Computed values

With r²SCAN, we obtain for Sr$_{5}$YIn$_{6}$ in Immm, no. 71 a principal EFG component V$_{zz}$ at the Y site of -3.74 ×10²¹ V/m² and a η of the EFG at Y of 0.70.

With r²SCAN+U, we obtain for orthoferrite SmFeO3 in Pnma a principal EFG component V$_{zz}$ at the Fe site of 1.28 ×10²¹ V/m² and a η of the EFG at Fe of 0.52.

Calculations on CsAgGa$_{2}$Br$_{8}$ in P$\bar{3}$, no. 147 with r²SCAN+rVV10 yield a principal EFG component V$_{zz}$ at the Ga site of -0.31 ×10²¹ V/m², a η of the EFG at Ga of 0.00, a magnitude of the Ga quadrupole coupling constant of 1.30 MHz and a highest zero-field quadrupole resonance frequency of the Ga nuclei of 0.649 MHz.

With r²SCAN, we obtain for SrLuAgS$_{3}$ in C2/m, no. 12 a principal EFG component V$_{zz}$ at the Ag site of -6.82 ×10²¹ V/m², a η of the EFG at Ag of 0.02, a principal EFG component V$_{zz}$ at the Sr site of 2.99 ×10²¹ V/m², a η of the EFG at Sr of 0.70, a magnitude of the Sr quadrupole coupling constant of 22.0 MHz and a highest zero-field quadrupole resonance frequency of the Sr nuclei of 3.52 MHz.

With r²SCAN+rVV10, we obtain for Ba$_{2}$CuS$_{3}$ in Immm, no. 71 a principal EFG component V$_{zz}$ at the Ba site of -3.75 ×10²¹ V/m², a η of the EFG at Ba of 0.53, a magnitude of the Ba quadrupole coupling constant of 21.4 MHz, a highest zero-field quadrupole resonance frequency of the Ba nuclei of 11.2 MHz, a principal EFG component V$_{zz}$ at the Cu site of -2.58 ×10²¹ V/m² and a η of the EFG at Cu of 0.96.

Calculations on CaMg$_{9}$Pd$_{3}$ in C2/m, no. 12 with r²SCAN yield a principal EFG component V$_{zz}$ at the Ca site of 0.50 ×10²¹ V/m², a η of the EFG at Ca of 0.32, a magnitude of the Ca quadrupole coupling constant of 0.497 MHz and a highest zero-field quadrupole resonance frequency of the Ca nuclei of 0.105 MHz.

Calculations on NiGe$_{2}$ in Cmce, no. 64 with r²SCAN yield a principal EFG component V$_{zz}$ at the Ni site of -1.82 ×10²¹ V/m², a η of the EFG at Ni of 0.06, a magnitude of the Ni quadrupole coupling constant of 7.12 MHz and a highest zero-field quadrupole resonance frequency of the Ni nuclei of 3.56 MHz.

With r²SCAN, we obtain for Ta$_{5}$GaP$_{2}$ in I4/mcm, no. 140 a principal EFG component V$_{zz}$ at the Ga site of 2.06 ×10²¹ V/m², a η of the EFG at Ga of 0.00, a magnitude of the Ga quadrupole coupling constant of 8.53 MHz, a highest zero-field quadrupole resonance frequency of the Ga nuclei of 4.26 MHz, a principal EFG component V$_{zz}$ at the P site of 1.79 ×10²¹ V/m² and a η of the EFG at P of 0.17.

Calculations on ErGa in Cmcm, no. 63 with r²SCAN yield a principal EFG component V$_{zz}$ at the Ga site of 3.25 ×10²¹ V/m², a η of the EFG at Ga of 1, a magnitude of the Ga quadrupole coupling constant of 13.5 MHz and a highest zero-field quadrupole resonance frequency of the Ga nuclei of 7.76 MHz.

Calculations on ordered LiHf$_{0.5}$Zr$_{0.5}$IrGe in P$\bar{4}$m2, no. 115 with r²SCAN yield a principal EFG component V$_{zz}$ at the Li site of 0.00 ×10²¹ V/m², a principal EFG component V$_{zz}$ at the Hf site of 0.84 ×10²¹ V/m², a η of the EFG at Hf of 0.00, a magnitude of the Hf quadrupole coupling constant of 68.8 MHz, a highest zero-field quadrupole resonance frequency of the Hf nuclei of 14.8 MHz and a principal EFG component V$_{zz}$ at the Zr site of -0.34 ×10²¹ V/m².

With r²SCAN, we obtain for Nb$_{2}$MoRu$_{5}$B$_{2}$ in P4/mbm, no. 127 a principal EFG component V$_{zz}$ at the Nb site of -5.72 ×10²¹ V/m², a η of the EFG at Nb of 0.63, a magnitude of the Nb quadrupole coupling constant of 44.3 MHz, a highest zero-field quadrupole resonance frequency of the Nb nuclei of 7.14 MHz, a principal EFG component V$_{zz}$ at the Mo site of -7.05 ×10²¹ V/m² and a η of the EFG at Mo of 0.00.

Calculations on K$_{3}$UV$_{2}$Se$_{6}$ in C2/m, no. 12 with r²SCAN+rVV10 yield a principal EFG component V$_{zz}$ at the V site of -0.52 ×10²¹ V/m², a η of the EFG at V of 0.11, a magnitude of the V quadrupole coupling constant of 0.649 MHz and a highest zero-field quadrupole resonance frequency of the V nuclei of 0.139 MHz.

Calculations on ZrRuIn$_{5}$ in P4/mmm, no. 123 with r²SCAN yield a principal EFG component V$_{zz}$ at the Zr site of -3.12 ×10²¹ V/m², a η of the EFG at Zr of 0.00, a magnitude of the Zr quadrupole coupling constant of 13.3 MHz, a highest zero-field quadrupole resonance frequency of the Zr nuclei of 3.98 MHz, a principal EFG component V$_{zz}$ at the Ru site of 1.92 ×10²¹ V/m² and a η of the EFG at Ru of 0.00.

With r²SCAN, we obtain for Y$_{11}$Cu$_{4}$Zn$_{9}$ in Cmmm, no. 65 a principal EFG component V$_{zz}$ at the Cu site of 4.44 ×10²¹ V/m², a η of the EFG at Cu of 0.42, a magnitude of the Cu quadrupole coupling constant of 23.6 MHz and a highest zero-field quadrupole resonance frequency of the Cu nuclei of 12.1 MHz.

With r²SCAN+rVV10, we obtain for KReOBr$_{4}$ in C2/m, no. 12 a principal EFG component V$_{zz}$ at the K site of 0.84 ×10²¹ V/m², a η of the EFG at K of 0.79, a magnitude of the K quadrupole coupling constant of 1.22 MHz, a highest zero-field quadrupole resonance frequency of the K nuclei of 0.672 MHz, a principal EFG component V$_{zz}$ at the Re site of -37.2 ×10²¹ V/m² and a η of the EFG at Re of 0.10.

Calculations on K$_{2}$EuNb$_{6}$F$_{18}$ in R$\bar{3}$, no. 148 with r²SCAN yield a principal EFG component V$_{zz}$ at the K site of 0.92 ×10²¹ V/m², a η of the EFG at K of 0.00, a magnitude of the K quadrupole coupling constant of 1.34 MHz, a highest zero-field quadrupole resonance frequency of the K nuclei of 0.668 MHz, a principal EFG component V$_{zz}$ at the Eu site of -0.94 ×10²¹ V/m² and a η of the EFG at Eu of 0.00.